{"compound": "TaVO5", "space_group": "#11", "system": "(010)-plane biaxial strain: -1.5%", "method": "r²SCAN", "remark": "doubtful", "electron effective mass [electron masses]": 3.69}
{"compound": "GaAlBN3", "space_group": "#156", "system": "pressure: 3 GPa", "method": "PBE", "electron effective mass [electron masses]": 0.38}
{"compound": "PbF2", "space_group": "Fm-3m", "system": "at 2.5 GPa", "method": "PBEsol+SOC", "electron effective mass [electron masses]": 0.73}
{"compound": "GaNbO4", "space_group": "#10", "method": "PBE+D3(BJ)", "electron effective mass [electron masses]": 0.58}
{"compound": "h-BN", "space_group": "P63/mmc", "system": "+1% uniaxial strain along [0001]", "method": "r2SCAN+rVV10", "electron effective mass [electron masses]": 0.55}
{"compound": "ordered Zr0.25Ti0.75O2", "space_group": "#8", "system": "(100)-plane biaxial strain: +1.6%", "method": "r2SCAN+D3(BJ)-ATM", "electron effective mass [electron masses]": 2.37}
{"compound": "double perovskite Ba2YNbO6", "method": "mBJ", "remark": "doubtful", "electron effective mass [electron masses]": 0.89}
{"compound": "Li2SrGeS4", "space_group": "#121", "method": "PBE", "electron effective mass [electron masses]": 0.42}
{"compound": "TiO2", "space_group": "#62", "system": "+2.25% shear deformation between [100] and [010]", "method": "PBEsol", "remark": "doubtful", "electron effective mass [electron masses]": 2.12, "experimental value": "unstrained TiO2 (anatase, I41/amd): electron mass 1 m_e (single crystal)"}
{"compound": "Zn2As2O7", "space_group": "#12", "system": "ε_biax = +2.4% in the (010) plane, all other strains zero", "method": "PBE", "electron effective mass [electron masses]": 0.26}
{"compound": "HfGeO4", "space_group": "#113", "method": "AM05", "electron effective mass [electron masses]": 0.42}
{"compound": "cubic K2PtBr6", "method": "PBE", "electron effective mass [electron masses]": 0.51}